DFT results

formula & space group & functional & remark & net magnetization [Bohr magnetons per atom] \\
\hline
Sc$_{2}$Sb & P4/nmm & r²SCAN & the magnetic order is undecided & 0.1 \\
BaNiH$_{4}$ & Cmcm & r²SCAN & - & 0.0 \\
TmNiGa & Pnma & r²SCAN & 4f moments left out & 0.0 \\
BaBe$_{3}$O$_{4}$ & P$\bar{6}$2c & r²SCAN & - & 0.0 \\
Mn$_{2}$FeGa$_{3}$ & Cmce & r²SCAN & - & 0.0 \\
CeCo9Ge4 & I4/mcm & r²SCAN & the magnetic order is undecided & 1.0 \\
Ni$_{4}$TiGeO$_{8}$ & F$\bar{4}$3m & r²SCAN & - & 0.0 \\
Gd$_{3}$Pd$_{4}$Zn$_{4}$ & Immm & r²SCAN & - & 0.0 \\
μ-Nb$_{6}$Fe$_{7}$ & R$\bar{3}$m & r²SCAN & - & 0.0 \\
Ti$_{6}$Fe$_{7}$Al$_{17}$ & Fm$\bar{3}$m & r²SCAN & - & 0.1 \\
La2Zr2O7 & Cmc21 & r²SCAN & - & 0.0 \\
Sr$_{2}$(O$_{2}$)F$_{2}$ & C2/m & r2SCAN+rVV10 & - & 0.0 \\
Pb2SeS & R-3m & r2SCAN+rVV10 & - & 0.0 \\
Y$_{2}$ZnS & Cmcm & r²SCAN & - & 0.0 \\
VFeSb & P6$_{3}$/mmc & OFR2 & - & 0.0 \\
NiSnSb2 & Immm & r²SCAN & - & 0.0 \\